First-principles data

Task: estimate the r²SCAN, with faces that a learned potential relaxed and DFT didn't result for orthorhombic LaTi$_3$SnBi$_3$ [Fmmm, #69].
Answer: formation energy of a 5 nm nanoparticle from MLIP-relaxed slabs (no DFT relaxation) -0.328 eV per atom

Task: estimate the BEEF-vdW, with faces that a learned potential relaxed and DFT didn't result for YCu2TlP2 [P-3m1] (face: (0 0 1)).
Answer: formation energy of a 5 nm nanoparticle from MLIP-relaxed slabs (no DFT relaxation) -0.452 eV per atom